Computed values

compound & space group & method & result \\
\hline
Rb2CuCl3 & Pnma & r2SCAN+rVV10 & root-mean-square displacement of rubidium atoms along a at 298 K 0.144 Å; r.m.s. amplitude of vibration of rubidium parallel to the b axis at 298 K 0.151 Å; √⟨u_c²⟩ of Rb at 298 K 0.146 Å; root-mean-square displacement of copper atoms along a at 298 K 0.158 Å; r.m.s. amplitude of vibration of copper parallel to the b axis at 298 K 0.180 Å; √⟨u_c²⟩ of Cu at 298 K 0.164 Å \\
BaCuO₂ & No. 63 & DFT (r2SCAN) & root-mean-square displacement of oxygen atoms along a at 298 K 0.090 Å; r.m.s. amplitude of vibration of oxygen parallel to the b axis at 298 K 0.099 Å; √⟨u_c²⟩ of O at 298 K 0.109 Å \\